Computed values

Sr5PtIn2 (Pbam) was studied in r2SCAN meta-GGA, where its nearest neighbours (Sr–Pt) equals 3.02 Å and its nearest neighbours (Sr–In) equals 3.39 Å.
Within r2SCAN meta-GGA, LuFe2Si2 (I4/mmm) is found to have a nearest neighbours (Si–Si) of 2.34 Å, a nearest neighbours (Fe–Si) of 2.38 Å and a nearest neighbours (Lu–Si) of 2.92 Å.
Within r2SCAN+rVV10, RbLiCu₂Cl₄ (rubidium lithium copper chloride) (I222) is found to have a nearest neighbours (Cu–Cl) of 2.14 Å, a nearest neighbours (Li–Cl) of 2.37 Å and a nearest neighbours (Rb–Cl) of 3.31 Å.
Within r2SCAN+rVV10, SrSn2Se4 (Pnma) is found to have a nearest neighbours (Sn–Se) of 2.51 Å and a nearest neighbours (Sr–Se) of 3.05 Å.
NaIn₃Cr₂Cl₉ (sodium indium chromium chloride) (C2/m) was studied in r2SCAN+U+rVV10, where its nearest neighbours (Cr–Cl) equals 2.33 Å, its nearest neighbours (Na–Cl) equals 2.62 Å and its nearest neighbours (In–Cl) equals 3.27 Å.
Fr2VOF4·H2O (C2/c) was studied in r2SCAN+U, where its nearest neighbours (O–H) equals 0.98 Å, its nearest neighbours (V–O) equals 1.62 Å, its nearest neighbours (H–F) equals 1.72 Å, its nearest neighbours (V–F) equals 1.92 Å and its nearest neighbours (Fr–F) equals 3.01 Å.
Within r2SCAN+U, SrLaCoRuO₆ (Pc) is found to have a nearest neighbours (Ru–O) of 1.94 Å, a nearest neighbours (Co–O) of 2.06 Å, a nearest neighbours (La–O) of 2.41 Å and a nearest neighbours (Sr–O) of 2.49 Å.
Within r2SCAN meta-GGA, Na₃LiZr₃Se₈ (sodium lithium zirconium selenide) (R3̄m) is found to have a nearest neighbours (Zr–Se) of 2.68 Å, a nearest neighbours (Li–Se) of 2.77 Å and a nearest neighbours (Na–Se) of 2.94 Å.
CsBa₂Cr₂H₁₁ (cesium barium chromium hydride) (I4/mmm) was studied in r2SCAN meta-GGA, where its nearest neighbours (Cr–H) equals 1.73 Å, its nearest neighbours (Ba–H) equals 2.72 Å and its nearest neighbours (Cs–H) equals 3.10 Å.
NaCdGe (sodium cadmium germanide) (Imm2) was studied in r2SCAN meta-GGA, where its nearest neighbours (Ge–Ge) equals 2.65 Å, its nearest neighbours (Cd–Ge) equals 2.74 Å, its nearest neighbours (Na–Cd) equals 3.14 Å and its nearest neighbours (Na–Ge) equals 3.17 Å.
Within r2SCAN meta-GGA, Sc₁₀Si₃As₃ (P6̄2m) is found to have a nearest neighbours (Sc–As) of 2.69 Å and a nearest neighbours (Sc–Si) of 2.69 Å.
CoSO4 (P3121) was studied in r2SCAN+U, where its nearest neighbours (S–O) equals 1.48 Å and its nearest neighbours (Co–O) equals 1.96 Å.
La3RhIn2Al3 (P-62m) was studied in r2SCAN meta-GGA, where its nearest neighbours (Al–Al) equals 2.77 Å, its nearest neighbours (Rh–Al) equals 2.83 Å, its nearest neighbours (La–Rh) equals 2.90 Å and its nearest neighbours (In–Al) equals 3.01 Å.
Within r2SCAN meta-GGA, TaNbCu2Al2 (Amm2) is found to have a nearest neighbours (Cu–Cu) of 2.38 Å, a nearest neighbours (Cu–Al) of 2.42 Å, a nearest neighbours (Ta–Cu) of 2.85 Å and a nearest neighbours (Nb–Al) of 2.87 Å.
Cs₄Pm₃BiS₈ (cesium promethium bismuth sulfide) (R3̄m) was studied in r2SCAN+rVV10, where its nearest neighbours (Pm–S) equals 2.84 Å, its nearest neighbours (Bi–S) equals 2.85 Å and its nearest neighbours (Cs–S) equals 3.47 Å.
Y₃Ni₄Si₄ (yttrium nickel silicide) (Immm) was studied in r2SCAN meta-GGA, where its nearest neighbours (Ni–Si) equals 2.26 Å, its nearest neighbours (Y–Si) equals 2.98 Å and its nearest neighbours (Y–Ni) equals 3.01 Å.
Within r2SCAN+rVV10, (H₃O)I·2H₂O (Cc) is found to have a nearest neighbours (O–H) of 0.98 Å and a nearest neighbours (H–I) of 2.41 Å.
Ti₂Mn₄Al₃C₃ (titanium manganese aluminum carbide) (C2/c) was studied in r2SCAN meta-GGA, where its nearest neighbours (Mn–C) equals 1.98 Å, its nearest neighbours (Ti–C) equals 2.12 Å and its nearest neighbours (Mn–Al) equals 2.64 Å.
Hg₂PuF₈ (mercury plutonium fluoride) (I4̄) was studied in r2SCAN+U, where its nearest neighbours (Pu–F) equals 2.19 Å and its nearest neighbours (Hg–F) equals 2.21 Å.
Within r2SCAN meta-GGA, the Mn-Rh-In compound Mn₅Rh₆In (Immm) is found to have a nearest neighbours (Mn–Rh) of 2.61 Å and a nearest neighbours (Rh–In) of 2.69 Å.
Within r2SCAN meta-GGA, Cs₂TlRuF₆ (cesium thallium ruthenium fluoride) (Fm3̄m) is found to have a nearest neighbours (Ru–F) of 2.01 Å, a nearest neighbours (Tl–F) of 2.63 Å and a nearest neighbours (Cs–F) of 3.30 Å.
Within r2SCAN meta-GGA, the Pt-Sn compound Pt₅Sn (R32) is found to have a nearest neighbours (Pt–Pt) of 2.77 Å and a nearest neighbours (Pt–Sn) of 2.79 Å.
Within r2SCAN meta-GGA, Ra₃YbNb₂O₉ (radium ytterbium niobium oxide) (P3̄m1) is found to have a nearest neighbours (Nb–O) of 1.95 Å, a nearest neighbours (Yb–O) of 2.28 Å and a nearest neighbours (Ra–O) of 2.96 Å.
Within r2SCAN meta-GGA, YHfSi (P4/nmm) is found to have a nearest neighbours (Hf–Si) of 2.85 Å and a nearest neighbours (Y–Si) of 3.04 Å.